DFT results

rhombohedral TiVO3 (space group R3c, #161) by SCAN (remark: doubtful: it includes the strain energy of another functional's geometry) -> E_f -3.1 eV/atom
InGaBSb3 (space group Imm2) by PBEsol -> E_f 0.2 eV/atom
cubic CuPtMn2 (space group F-43m, #216) by AM05 (remark: not the ground state; doubtful: it includes the strain energy of another functional's geometry) -> E_f 0.0 eV/atom
tetragonal YIn2AlN4 (space group I-4m2, #119) by PET-OMAD-S (machine-learned potential) -> E_f -0.6 eV/atom
trigonal In2GaN2Sb (space group P3m1, #156) by WC -> E_f -0.1 eV/atom
monoclinic Hf2N2O (space group Cc, #9) by WC (remark: doubtful: it includes the strain energy of another functional's geometry) -> E_f -2.2 eV/atom
tetragonal HfWO5 (space group I4mm, #107) by PBEsol -> E_f -2.6 eV/atom
trigonal YScAlN3 (space group P3m1, #156) by PET-MAD-S 1.6 (machine-learned potential) -> E_f -1.7 eV/atom
Au3Mg2 (space group P-3m1) by SevenNet-0 (machine-learned potential) -> E_f -0.5 eV/atom
monoclinic ordered Ta0.5Nb0.5Re (space group C2/m, #12) by LDA (remark: doubtful: it includes the strain energy of another functional's geometry) -> E_f -0.1 eV/atom
hexagonal Pt6GeSi2 (space group P-62m, #189) by PBE -> E_f -0.5 eV/atom
tetragonal ZrPtNiSi2 (space group I-4m2, #119) by revPBE (remark: doubtful: it includes the strain energy of another functional's geometry) -> E_f -0.8 eV/atom
NiAs-type iron telluride by rev-vdW-DF2 -> E_f 0.0 eV/atom
tetragonal Hf2TiSiO8 (space group I-4m2, #119) by PBE (remark: doubtful: it includes the strain energy of another functional's geometry) -> E_f -3.2 eV/atom
tetragonal Y6PbSn (space group P4/mmm, #123) by PBE -> E_f -0.3 eV/atom
monoclinic InTaAs2Cl2 (space group Pm, #6) by LDA (remark: doubtful: it includes the strain energy of another functional's geometry) -> E_f -0.5 eV/atom
MoBiF (space group P-6m2) by rev-vdW-DF2 -> E_f -0.3 eV/atom
rhombohedral ordered Cs0.5Li0.5Ta0.5Nb0.5O3 (space group R3m, #160) by LDA -> E_f -2.8 eV/atom
cubic Ga4N (space group P-43m, #215) by rev-vdW-DF2 -> E_f 0.2 eV/atom
RuCo2PtSi8 (space group P4/mmm) by PBEsol -> E_f -0.5 eV/atom
tetragonal SrFeNO2 (space group P4/mmm, #123) by r2SCAN (remark: doubtful: it includes the strain energy of another functional's geometry) -> E_f -1.4 eV/atom
In4Se3S (space group Cm) by rev-vdW-DF2 -> E_f -0.5 eV/atom
hexagonal Gd3Cu8Al (space group P63/mmc, #194) by PBE+U -> E_f -0.2 eV/atom
tetragonal RuNi3CuAl5 (space group P4mm, #99) by PBEsol -> E_f -0.6 eV/atom